First-principles data

| Crystal | System | Functional | Remark | Result |
|---|---|---|---|---|
| amorphous Ge5Se63S32 | - | r2SCAN+rVV10 | a learned potential made the glass | harmonic heat capacity (100 K) 0.254 J/(g K); harmonic heat capacity (150 K) 0.306 J/(g K); harmonic heat capacity (200 K) 0.336 J/(g K); harmonic heat capacity (250 K) 0.353 J/(g K); harmonic heat capacity (300 K) 0.363 J/(g K); harmonic heat capacity (400 K) 0.375 J/(g K) |
| amorphous N52Si48 at 2.539 g/cm³ | - | r2SCAN+rVV10 | a learned potential made the glass | pressure -5.9 GPa |
| melt-quenched amorphous 58.7In2O3-31.7SnO2-9.5SiO2 (mol%) | - | r2SCAN+rVV10 | a learned potential made the glass | density 6.590 g/cm³; Young's modulus 106.434 GPa; mean coordination of the cations 5.599; mean bond length 2.119 Å; formation energy -1.854 eV/atom |
| melt-quenched amorphous Si0.93Al0.07O1.087N0.585 | - | r2SCAN+rVV10 | a learned potential made the glass; this method failed its lab check; its conductivities tend to be low | Allen-Feldman thermal conductivity (100 K) 0.443 W/(m K); Allen-Feldman thermal conductivity (150 K) 0.668 W/(m K); Allen-Feldman thermal conductivity (200 K) 0.833 W/(m K); Allen-Feldman thermal conductivity (250 K) 0.956 W/(m K); Allen-Feldman thermal conductivity (400 K) 1.18 W/(m K); Allen-Feldman thermal conductivity (500 K) 1.26 W/(m K) |
| melt-quenched amorphous 78SiO2-15.2Al2O3-6.7P2O5 (mol%) | - | r2SCAN+rVV10 | a learned potential made the glass | Cahill-Pohl minimum thermal conductivity at 300 K 1.1 W/(m K); Cahill-Pohl minimum thermal conductivity at high temperature 1.2 W/(m K); longitudinal speed of sound 6.03 km/s; transverse speed of sound 3.52 km/s |
| melt-quenched amorphous Ge29Si18Se53 | - | r2SCAN+rVV10 | a learned potential made the glass | electronic dielectric constant 7.77; static dielectric constant 12.7 |
| melt-quenched amorphous Ge27As23Se31S19 | - | r2SCAN+rVV10 | a learned potential made the glass | harmonic heat capacity (100 K) 0.231 J/(g K); harmonic heat capacity (150 K) 0.287 J/(g K); harmonic heat capacity (200 K) 0.317 J/(g K); harmonic heat capacity (250 K) 0.334 J/(g K); harmonic heat capacity (300 K) 0.344 J/(g K); harmonic heat capacity (400 K) 0.355 J/(g K) |
| melt-quenched amorphous Zr33.33O66.67 | Cl replacing O (ClO), arithmetic mean over sites | HSE06 | this method missed its lab check; a learned potential made the glass; only 2 of 6 sites gave a value | vertical level above valence band (charge 0 to +1) 3.45 eV; vertical level below conduction band (charge 0 to +1) 1.67 eV |